| Formula | Case | Functional | Remark | Result |
|---|---|---|---|---|
| the aqueous oxidation of the In-P bond of InCl2(H2O)-PH2 (a cluster model of InP) by Br2 | 3 further explicit waters, etchant at 1 mol/L, multistep oxidation | PBE0-D3(BJ)/SMD//B3LYP-D4 | this method missed its lab check; rough, as its top isn't a saddle; the metal has fewer neighbors than in many solids, so may react far more easily than its film; the metal may hold too few waters; ωB97M-V's barriers on metals are below measured ones | effective activation Gibbs energy at 25 °C (maximum rise above the lowest preceding minimum, reactants included) 21.9 kJ mol⁻¹; log10 k (Eyring, per bond, k in s⁻¹, 25 °C, 1 M etchant) 9.0 |
| the aqueous cleavage of the Si-Ge bond of SiH2(GeH3)-GeH3 (a cluster model of SiGe) by water (helped by ethylenediamine) | 3 further explicit waters, etchant at 1 mol/L, associative path | PBE0-D3(BJ)/SMD//B3LYP-D4 | this method missed its lab check; ωB97M-V's barriers for Ge and SiGe are far above those from measured etch rates | effective activation Gibbs energy at 25 °C (maximum rise above the lowest preceding minimum, reactants included) 67.7 kJ mol⁻¹; log10 k (Eyring, per bond, k in s⁻¹, 25 °C, 1 M etchant) 0.9 |
| aqueous cleavage of the Hf-O bond of Hf(OH)3-OAl(OH)2(H2O) (a cluster model of doped or mixed HfO2) by F⁻ | with 3 extra explicit water molecules and 1 M etchant, route where the new group first attaches to the metal | PBE0-D3(BJ)/SMD//B3LYP-D4 | this method missed its lab check; the metal has fewer neighbors than in many solids, so may react far more easily than its film; the metal may hold too few waters; ωB97M-V's barriers on metals are below measured ones; forms with a further bridge, which can be much lower, were left out | effective activation Gibbs energy at 25 °C (maximum rise above the lowest preceding minimum, reactants included) 48.3 kJ mol⁻¹; log10 k (Eyring, per bond, k in s⁻¹, 25 °C, 1 M etchant) 4.3 |
| the aqueous oxidation of the Si-Si bond of Si(OH)3-SiH3 (a cluster model of silicon) by H2O2 | 4 further explicit waters, etchant at 1 mol/L, an alternative to the lowest path found, multistep oxidation | r2SCAN-D4/SMD//B3LYP-D4 | this method missed its lab check | effective activation Gibbs energy at 25 °C (maximum rise above the lowest preceding minimum, reactants included) 53.8 kJ mol⁻¹ |
| the aqueous cleavage of the Si-N bond of Si(NHSiH3)2(OH)-NHSiH3 (a cluster model of silicon nitride) by HF with HCl | 3 further explicit waters, etchant at 1 mol/L, its parts already together, an alternative to the lowest path found, associative path | r2SCAN-D4/SMD//B3LYP-D4 | this method missed its lab check; ωB97M-V's Si-N barriers are far below those from measured etch rates | effective activation Gibbs energy at 25 °C (maximum rise above the lowest preceding minimum, reactants included) 31.8 kJ mol⁻¹ |
| the aqueous cleavage of the Si-Si bond of SiHF2-SiH3 (a cluster model of silicon) by F⁻ | 3 further explicit waters, etchant at 1 mol/L, associative path | PBE0-D3(BJ)/SMD//B3LYP-D4 | this method missed its lab check | effective activation Gibbs energy at 25 °C (maximum rise above the lowest preceding minimum, reactants included) 68.5 kJ mol⁻¹; log10 k (Eyring, per bond, k in s⁻¹, 25 °C, 1 M etchant) 0.8 |
| aqueous cleavage of the Ta-N bond of TaO(OH)2-NHTaO(OH)2 (a cluster model of the oxidised surface of a nitride of Ta) by HO2⁻ (keeping its O-O bond) | with 3 extra explicit water molecules and 1 M etchant, route where the new group first attaches to the metal | LC-ωPBE-D3(BJ)/SMD//B3LYP-D4 | this method missed its lab check; a lower path may exist; the metal has fewer neighbors than in many solids, so may react far more easily than its film; the metal may hold too few waters; ωB97M-V's barriers on metals are below measured ones; forms with a further bridge, which can be much lower, were left out | overall free-energy barrier ΔG‡ (25 °C, largest climb from the reactants or any earlier minimum, even an off-pathway one) 56.8 kJ mol⁻¹; log10 k (Eyring, per bond, k in s⁻¹, 25 °C, 1 M etchant) 2.8 |
| aqueous-phase reaction of H$_2$O$_2$ with the aluminum silicate model cluster Al(OH)$_2$(H$_2$O)–OSi(OH)$_3$ that breaks the Al–O bond but preserves the O–O bond | microsolvated by 3 additional H2O, etchant at 1 M, associative route (new group binds the metal first), not the lowest identified | ωB97M-V/SMD//B3LYP-D4 | this method missed its lab check; the metal has fewer neighbors than in many solids, so may react far more easily than its film; the metal may hold too few waters; ωB97M-V's barriers on metals are below measured ones; forms with a further bridge, which can be much lower, were left out | effective activation Gibbs energy at 25 °C (maximum rise above the lowest preceding minimum, reactants included) 59.2 kJ mol⁻¹ |
| the aqueous oxidation of the Si-Si bond of SiF-Si across the dimer of a nine-atom cage cut from Si(100) and capped with H (a cluster model of silicon) by HO2⁻ | 3 further explicit waters, etchant at 1 mol/L, multistep oxidation | PBE0-D3(BJ)/SMD//B3LYP-D4 | this method missed its lab check | overall free-energy barrier ΔG‡ (25 °C, largest climb from the reactants or any earlier minimum, even an off-pathway one) 44.4 kJ mol⁻¹; log10 k (Eyring, per bond, k in s⁻¹, 25 °C, 1 M etchant) 5.0 |
| the aqueous cleavage of the Si-O bond of Si(OSi(OH)3)(OH)2-OSi(OH)3 (a cluster model of SiO2) by H3PO4 | 3 further explicit waters, etchant at 1 mol/L, associative path | LC-ωPBE-D3(BJ)/SMD//B3LYP-D4 | this method missed its lab check | effective activation Gibbs energy at 25 °C (maximum rise above the lowest preceding minimum, reactants included) 60.5 kJ mol⁻¹; log10 k (Eyring, per bond, k in s⁻¹, 25 °C, 1 M etchant) 2.2 |
| Si-N cleavage reaction in the SiN_x wet etch by aqueous HF (model cluster Si(NH$_2$)(OH)$_2$-NHSiH$_3$) | 1 M etchant, 3 more waters treated explicitly, associative channel | ωB97M-V/C-PCM//B3LYP-D4 | this method missed its lab check; probably overstates the barrier, as another protonated group would leave first; ωB97M-V's Si-N barriers are far below those from measured etch rates | effective activation Gibbs energy at 25 °C (maximum rise above the lowest preceding minimum, reactants included) 60.8 kJ mol⁻¹; log10 k (Eyring, per bond, k in s⁻¹, 25 °C, 1 M etchant) 2.1 |
| aqueous-phase scission of the silicon–oxygen bond in Si(OSiH$_3$)$_2$F-OSiH$_3$ (a molecular model for SiO$_2$) by H$_3$PO$_4$ | 1 M etchant, 3 more waters treated explicitly, associative channel | ωB97M-V/C-PCM//B3LYP-D4 | this method missed its lab check | effective activation Gibbs energy at 25 °C (maximum rise above the lowest preceding minimum, reactants included) 62.7 kJ mol⁻¹; log10 k (Eyring, per bond, k in s⁻¹, 25 °C, 1 M etchant) 1.8 |
| aqueous etch step in which water, assisted by HF, cleaves the Si-Si bond of the Si cluster model Si(SiH$_3$)F$_2$-SiH$_3$ | 1 M etchant, 3 more waters treated explicitly, associative channel | ωB97M-V/C-PCM//B3LYP-D4 | this method missed its lab check | effective activation Gibbs energy at 25 °C (maximum rise above the lowest preceding minimum, reactants included) 113.5 kJ mol⁻¹; log10 k (Eyring, per bond, k in s⁻¹, 25 °C, 1 M etchant) -7.1 |
| the aqueous cleavage of the Si-Cl bond of Si(SiH3)3-Cl (a cluster model of silicon after a halogen's etch) by HO2⁻ (keeping its O-O bond) | 3 further explicit waters, etchant at 1 mol/L, associative path | PBE0-D3(BJ)/SMD//B3LYP-D4 | this method missed its lab check; rough, as its top isn't a saddle | effective activation Gibbs energy at 25 °C (maximum rise above the lowest preceding minimum, reactants included) 40.4 kJ mol⁻¹; log10 k (Eyring, per bond, k in s⁻¹, 25 °C, 1 M etchant) 5.7 |
| aqueous cleavage of the Hf-O bond of Hf(OH)3-OSi(OH)3 (a cluster model of a silicate of Hf) by acid hydrolysis with H3O⁺ | 3 additional explicit water molecules, 1 M etchant, hydrolysis | PBE0-D3(BJ)/SMD//B3LYP-D4 | this method missed its lab check; the metal has fewer neighbors than in many solids, so may react far more easily than its film; the metal may hold too few waters; ωB97M-V's barriers on metals are below measured ones; forms with a further bridge, which can be much lower, were left out | effective activation Gibbs energy at 25 °C (maximum rise above the lowest preceding minimum, reactants included) 57.1 kJ mol⁻¹; log10 k (Eyring, per bond, k in s⁻¹, 25 °C, 1 M etchant) 2.8 |
| aqueous cleavage of the Si-O bond of Si(OH)3-OAs(OH)2 (a cluster model of arsenic-doped oxide) by water | pure water, 3 explicit water molecules added, via the associative pathway | r2SCAN-D4/SMD//B3LYP-D4 | this method missed its lab check | effective activation Gibbs energy at 25 °C (maximum rise above the lowest preceding minimum, reactants included) 68.2 kJ mol⁻¹; log10 of the per-bond transition state theory rate in s⁻¹ at 25 °C in pure H2O 0.8 |
| aqueous Si–N bond cleavage by HF and H$_3$O⁺ at a Si(OH)-NH corner site of the Si$_4$(NH)$_6$ cage model of silicon nitride (other corners H-terminated) | microsolvated by 3 additional H2O, c(preassociated etchant) = 1 mol/L, direct path without an adduct | ωB97M-V/SMD//B3LYP-D4 | this method missed its lab check; ωB97M-V's Si-N barriers are far below those from measured etch rates | effective activation Gibbs energy at 25 °C (maximum rise above the lowest preceding minimum, reactants included) 11.5 kJ mol⁻¹; log10 k (Eyring, per bond, k in s⁻¹, 25 °C, 1 M preassociated etchant) 10.8 |
| wet-etch step in which aqueous H$_2$PO$_4$⁻ breaks the Ti-O bond of the TiO$_2$ cluster model Ti(OH)$_3$-OTi(OH)$_3$ | with 3 extra explicit water molecules and 1 M etchant, route where the new group first attaches to the metal | ωB97M-V/SMD//B3LYP-D4 | this method missed its lab check; the metal has fewer neighbors than in many solids, so may react far more easily than its film; the metal may hold too few waters; ωB97M-V's barriers on metals are below measured ones; forms with a further bridge, which can be much lower, were left out | effective activation Gibbs energy at 25 °C (maximum rise above the lowest preceding minimum, reactants included) 60.3 kJ mol⁻¹; log10 k (Eyring, per bond, k in s⁻¹, 25 °C, 1 M etchant) 2.2 |
| the aqueous cleavage of the In-O bond of In(OH)2(H2O)-OGa(OH)2(H2O) (a cluster model of an oxide of In, Ga, Zn or Sn, such as IGZO or ITO) by H2O2 (keeping its O-O bond) | 3 further explicit waters, etchant at 1 mol/L, a path on which the metal first binds the new group | LC-ωPBE-D3(BJ)/SMD//B3LYP-D4 | this method missed its lab check; the metal has fewer neighbors than in many solids, so may react far more easily than its film; the metal may hold too few waters; ωB97M-V's barriers on metals are below measured ones; forms with a further bridge, which can be much lower, were left out | effective activation Gibbs energy at 25 °C (maximum rise above the lowest preceding minimum, reactants included) 41.4 kJ mol⁻¹; log10 k (Eyring, per bond, k in s⁻¹, 25 °C, 1 M etchant) 5.5 |
| breaking of the silicon-silicon bond in SiH$_2$(SiH$_3$)-SiH$_3$ (a molecular model of silicon) by NH$_3$ under aqueous conditions | direct mechanism with no adduct intermediate, 3 additional explicit waters, etchant concentration 1 mol/L | ωB97M-V/C-PCM//B3LYP-D4 | this method missed its lab check | effective activation Gibbs energy at 25 °C (maximum rise above the lowest preceding minimum, reactants included) 151.6 kJ mol⁻¹; log10 k (Eyring, per bond, k in s⁻¹, 25 °C, 1 M etchant) -13.8 |
| aqueous cleavage of the B-O bond of B(OH)2-OSi(OH)3 (a cluster model of borosilicate glass) by F⁻ with NH4⁺ | 3 additional explicit water molecules, 1 M preassociated etchant, associative pathway | PBE0-D3(BJ)/SMD//B3LYP-D4 | this method missed its lab check | effective activation Gibbs energy at 25 °C (maximum rise above the lowest preceding minimum, reactants included) 57.1 kJ mol⁻¹; log10 k (Eyring, per bond, k in s⁻¹, 25 °C, 1 M preassociated etchant) 2.8 |
| aqueous cleavage of the Ge-O bond of GeH2(GeH3)-OH (a cluster model of germanium) by HF with H3O⁺ | 3 additional explicit water molecules, 1 M preassociated etchant, associative pathway | r2SCAN-D4/SMD//B3LYP-D4 | this method missed its lab check; rough, as its top isn't a saddle | effective activation Gibbs energy at 25 °C (maximum rise above the lowest preceding minimum, reactants included) 18.9 kJ mol⁻¹; log10 k (Eyring, per bond, k in s⁻¹, 25 °C, 1 M preassociated etchant) 9.5 |
| HF-mediated hydrolytic Ge–Ge scission of GeH$_2$(GeH$_3$)-GeH$_3$, a cluster model for germanium, in water | plus 3 explicit H2O, etchant conc. 1 M, proceeding directly with no adduct on a path other than the lowest found | r2SCAN-D4/SMD//B3LYP-D4 | this method missed its lab check; rough, as a constrained structure stands in for a saddle; ωB97M-V's barriers for Ge and SiGe are far above those from measured etch rates | effective activation Gibbs energy at 25 °C (maximum rise above the lowest preceding minimum, reactants included) 176.6 kJ mol⁻¹ |
| the aqueous cleavage of the Si-N bond of Si(NH2)3-NHSiF3 (a cluster model of silicon nitride) by water | 3 further explicit waters, in pure water, an alternative to the lowest path found, associative path | ωB97M-V/SMD//B3LYP-D4 | this method missed its lab check; ωB97M-V's Si-N barriers are far below those from measured etch rates | effective activation Gibbs energy at 25 °C (maximum rise above the lowest preceding minimum, reactants included) 90.7 kJ mol⁻¹ |